First-principles data

formula  symmetry  functional  mass per unit volume [g/cm³]  energy relative to competing phases [meV per atom]  cohesive energy of the solid [eV per atom]
orthorhombic barium aluminum phosphide (Ba₃AlP₃)  Cmce  DFT (r2SCAN)  4.11  -38  4.08
monoclinic sodium zirconium sulfide (Na₂ZrS₃)  C2/m  DFT (r2SCAN)  3.07  -65  4.50